Calculated properties

Q: What does transition-state theory on r2SCAN+rVV10 give for the reaction C2H5S* + H2 → EtSH + H* at a full inhibitor layer of ethanethiol (bound by EtSH → C2H5S* + ½ H2; 6.1 per nm²) on bare (111) face of copper (A = 1.48 nm², P = 10 Pa) (remark: this method missed its lab check on layers' densities and losses)?
A: The Arrhenius desorption energy E<sub>des</sub> of the gaseous product, T = 250 °C is 0.60 eV, the log10 A (s⁻¹) for desorption of the gaseous product at 250 °C is 16.7 and the log10(k<sub>des</sub>/s⁻¹) of the gaseous product at 250 °C is 10.9.

Task: estimate the r2SCAN ΔSCF on r2SCAN+rVV10 geometries result for a Mo atom (in Cl2MoO; bonded to O and 2 Cl, and to 2 Co of the surface) of the adsorbed product of the step MoO2Cl2 → MoOCl2* + O* on adsorbate-free Co (0001) facet (θ = 1.19 nm⁻²) (remark: its lab check passed, but had no case like this; its calibration, in a metal, may not carry over; the product may have lower forms; about the mean of a spin-split line; less sure for a transition metal in a compound).
Answer: Mo 3d5/2 core-level binding energy (CLBE, Fermi-level reference, aligned to one measured peak) 228.88 eV